Crystal, Space group, Case, Method, Result
BiInO3, Pna21, -, r2SCAN meta-GGA, longest distance from O to its first shell of neighbours 2.527 Å
orthorhombic potassium peroxide, Cmce, +0.75% strain applied along the [100] axis, HSE06 hybrid DFT, longest distance from O to its first shell of neighbours 1.493 Å; mean transverse strain -0.218 %
orthorhombic B1 O2 Se1 Y1, Cmc21, +2.4% strain applied along the [010] axis, HSE06 hybrid DFT, longest distance from O to its first shell of neighbours 1.387 Å; mean transverse strain -0.393 %
tialite (aluminum titanate), -, -1.2% equibiaxial strain in (001), r2SCAN meta-GGA, longest distance from O to its first shell of neighbours 2.154 Å; strain normal to the (001) plane 1.024 %
B-type yttrium oxide, -, at 20 GPa, r2SCAN meta-GGA, longest distance from O to its first shell of neighbours 2.541 Å; change in volume -10.54 %
triclinic C7H9NO2S, P1, at 2 GPa, HSE06+D3, longest distance from O to its first shell of neighbours 1.430 Å; change in volume -10.66 %
orthorhombic As1 Hf2 K1 O6, Amm2, at 6 GPa, r2SCAN meta-GGA, longest distance from O to its first shell of neighbours 2.210 Å; change in volume -3.586 %
triclinic C10 Hg1 Mn2 O10, P-1, +1.5% equibiaxial strain in (010), r2SCAN+rVV10, longest distance from O to its first shell of neighbours 1.148 Å; strain normal to the (010) plane -0.967 %